orthorhombic LiFe2NbO6 (Fdd2, orthorhombic); r2SCAN+U; site magnetic moment (max.) 3.91 Bohr magnetons; min(E_non-FM) − EFM -10.4 meV per magnetic atom
SrMn2O4 (P2/c); r2SCAN+U+rVV10; site magnetic moment (max.) 3.29 Bohr magnetons; Js 0.00 T; min(E_non-FM) − EFM -55 meV per magnetic atom